When Mn1 O1 (#36) ((001) plane strained biaxially by -2%) is calculated with DFT-r2SCAN, the magnetic moment per atom is 0.00 μB per atom. We ran DFT-PBEsol on Mg1 Zr3 (#139) ((001) plane strained biaxially by +1.5%) and found that its softest optical mode frequency at q = 0 (negative if unstable) is 113.1 cm⁻¹. When ScNb3Zr2 (P-62m) is calculated with PET-OMat-S (machine-learned potential), the average volume per atom is 20.8 Å3/atom. We ran PET-OMAD-S (machine-learned potential) on Be1 Cd2 S2 Se1 (#119) and found that its c44 is 16.87 GPa, its ν_VRH is 0.369, its longitudinal wave speed c_L in a polycrystal is 4.340 km/s, its transverse sound velocity v_t of the polycrystalline aggregate is 1.980 km/s and its elastic Debye temperature θ_D is 238.2 K. We ran DFT-r2SCAN on Al5 As1 P4 (#119) and found that its harmonic average of the effective mass of holes over crystal directions is 0.381 m_0. We ran EV93 on N4 Nb3 O4 Ta1 (#1) and found that its mean clamped-ion dielectric constant is 9.662 and its orientationally averaged refractive index in the long-wavelength limit is 3.108. We ran DFT-r2SCAN on Cd1 Ge1 O4 Zn1 (#74) and found that its softest optical mode frequency at q = 0 (negative if unstable) is 63.25 cm⁻¹, its lattice thermal conductivity (κ_xx + κ_yy + κ_zz)/3 at 300 K is 3.555 W m-1 K-1 and its average lattice thermal conductivity of the isotopically pure crystal at 300 K is 3.577 W m-1 K-1. We ran DFT-PBEsol on S1 Se2 Sn5 Te2 (#166) (remark: without LO-TO splitting) and found that its top zone-centre optical mode is 195 cm⁻¹.